First-principles data

K2TiWN4 in I-4, neutral V_N, 40 atoms per supercell; r2SCAN meta-GGA; mean outward shift of the defect site's first shell of neighbours: -0.284 Å; largest shift of a host atom: 1.093 Å
La3Ni2N3P2 in I4/mmm, neutral V_N (next to 1 P), 50 atoms per supercell; r2SCAN meta-GGA; mean outward shift of the defect site's first shell of neighbours: -0.152 Å; largest shift of a host atom: 0.152 Å
L21 ScCu2Al, neutral Cu_Al, 32 atoms per supercell; r2SCAN meta-GGA; mean outward shift of the defect site's first shell of neighbours: 0.011 Å; largest shift of a host atom: 0.032 Å
HfTaSnS6 in P3m1, neutral V_S (site 5 of 6), 36 atoms per supercell; r2SCAN+D3(BJ); mean outward shift of the defect site's first shell of neighbours: 0.382 Å; largest shift of a host atom: 0.423 Å
La5AgS8 in I-4, neutral Ag_La (site 2 of 2), 28 atoms per supercell; r2SCAN meta-GGA; mean outward shift of the defect site's first shell of neighbours: 0.101 Å; largest shift of a host atom: 1.693 Å
HfNb2TiO8 in Pmm2, neutral Ti_Nb (site 1 of 2), 24 atoms per supercell; r2SCAN meta-GGA; mean outward shift of the defect site's first shell of neighbours: -0.044 Å; largest shift of a host atom: 0.189 Å
GaAl3N4 in P-1, neutral V_N (site 2 of 5), 32 atoms per supercell; r2SCAN meta-GGA; mean outward shift of the defect site's first shell of neighbours: -0.005 Å; largest shift of a host atom: 0.022 Å
HfMnO4 in P2/c, neutral V_Mn, 24 atoms per supercell; r2SCAN meta-GGA (remark: not the ground state; doubtful); mean outward shift of the defect site's first shell of neighbours: 0.188 Å; largest shift of a host atom: 0.269 Å
ScGeSbTe4 in P1, neutral Te vacancy (next to 1 Ge, 1 Sb and 2 Sc), 28-atom cell; DFT (PBEsol); mean outward shift of the defect site's first shell of neighbours: -0.117 Å; largest shift of a host atom: 0.960 Å
La3Rh9B2Ge in P-3m1, neutral B vacancy, 30-atom cell; r2SCAN meta-GGA; mean outward shift of the defect site's first shell of neighbours: -0.130 Å; largest shift of a host atom: 0.287 Å
TaFe4In in F-43m, neutral In_Ta, 24 atoms per supercell; r2SCAN meta-GGA; mean outward shift of the defect site's first shell of neighbours: 0.026 Å; largest shift of a host atom: 0.031 Å
InGaAl2P4 in I-42m, neutral Ga_Al, 40 atoms per supercell; r2SCAN meta-GGA; mean outward shift of the defect site's first shell of neighbours: -0.001 Å; largest shift of a host atom: 0.004 Å
Hf2Nb2CN3 in P2/m, neutral V_C, 32 atoms per supercell; r2SCAN meta-GGA; mean outward shift of the defect site's first shell of neighbours: 0.037 Å; largest shift of a host atom: 0.069 Å
InGa2P3 in P3m1, neutral V_Ga (site 3 of 4), 36 atoms per supercell; r2SCAN meta-GGA; mean outward shift of the defect site's first shell of neighbours: -0.648 Å; largest shift of a host atom: 2.203 Å
ScTi2VO6 in R3, neutral v_Ti (site 1 of 2), 40 atoms per supercell; r2SCAN meta-GGA; mean outward shift of the defect site's first shell of neighbours: 0.219 Å; largest shift of a host atom: 0.400 Å
Cu2Si in P-62m, neutral Si vacancy (site 1 of 2), 27-atom cell; r2SCAN meta-GGA; mean outward shift of the defect site's first shell of neighbours: -0.002 Å; largest shift of a host atom: 0.092 Å
PdAgTl2Cl6 in Fm-3m, neutral Tl_Ag, 40 atoms per supercell; r2SCAN meta-GGA; mean outward shift of the defect site's first shell of neighbours: 0.042 Å; largest shift of a host atom: 0.104 Å
YPdGa2 in Cmcm, neutral Pd_Y, 32 atoms per supercell; r2SCAN meta-GGA; mean outward shift of the defect site's first shell of neighbours: -0.055 Å; largest shift of a host atom: 0.227 Å
LaIrAuAl5 in Imm2, neutral V_Ir, 32 atoms per supercell; r2SCAN meta-GGA; mean outward shift of the defect site's first shell of neighbours: -0.018 Å; largest shift of a host atom: 0.351 Å
Ti2Ru in P4/mmm, neutral V_Ti (14-fold site), 24 atoms per supercell; r2SCAN meta-GGA; mean outward shift of the defect site's first shell of neighbours: -0.010 Å; largest shift of a host atom: 0.040 Å
Sc2Mn2CSi2 in I4/mmm, neutral C vacancy, 35-atom cell; r2SCAN meta-GGA (remark: doubtful); mean outward shift of the defect site's first shell of neighbours: -0.016 Å; largest shift of a host atom: 0.106 Å
KIrS2 in R-3m, neutral V_K, 28 atoms per supercell; r2SCAN meta-GGA; mean outward shift of the defect site's first shell of neighbours: -0.009 Å; largest shift of a host atom: 0.120 Å
RbPb2Br5 in I4/mcm, neutral V_Rb, 32 atoms per supercell; r2SCAN meta-GGA; mean outward shift of the defect site's first shell of neighbours: 0.073 Å; largest shift of a host atom: 0.139 Å
Hg3Zn5S8 in Pm, neutral V_S (site 7 of 8), 32 atoms per supercell; r2SCAN meta-GGA; mean outward shift of the defect site's first shell of neighbours: -0.097 Å; largest shift of a host atom: 1.662 Å
Zn5Se3Te2 in R3m, neutral Se-on-Te antisite (site 1 of 2), 40-atom cell; r2SCAN meta-GGA; mean outward shift of the defect site's first shell of neighbours: -0.125 Å; largest shift of a host atom: 0.170 Å
Mg3WRh4 in I4/mmm, neutral V_Rh, 32 atoms per supercell; r2SCAN meta-GGA; mean outward shift of the defect site's first shell of neighbours: -0.026 Å; largest shift of a host atom: 0.123 Å
Pt7Al in Fm-3m, neutral V_Pt (next to 2 Al and 10 Pt), 32 atoms per supercell; r2SCAN meta-GGA; mean outward shift of the defect site's first shell of neighbours: -0.071 Å; largest shift of a host atom: 0.087 Å
Co2Ge in P4/nmm, neutral Ge_Co (9-fold site), 24 atoms per supercell; DFT (PBEsol); mean outward shift of the defect site's first shell of neighbours: 0.041 Å; largest shift of a host atom: 0.159 Å
Al4PSb3 in R3m, neutral V_Sb (site 3 of 3), 32 atoms per supercell; r2SCAN meta-GGA; mean outward shift of the defect site's first shell of neighbours: -0.191 Å; largest shift of a host atom: 0.467 Å
BaCaTa2O6 in P4/mmm, neutral Ta vacancy, 40-atom cell; r2SCAN meta-GGA; mean outward shift of the defect site's first shell of neighbours: 0.131 Å; largest shift of a host atom: 0.552 Å
Ba2GaNbO6 in P4/mmm, neutral Nb vacancy, 40-atom cell; r2SCAN meta-GGA; mean outward shift of the defect site's first shell of neighbours: 0.225 Å; largest shift of a host atom: 0.441 Å
Cd2SnS2Se in P3m1, neutral V_Sn, 24 atoms per supercell; r2SCAN meta-GGA; mean outward shift of the defect site's first shell of neighbours: -0.025 Å; largest shift of a host atom: 0.169 Å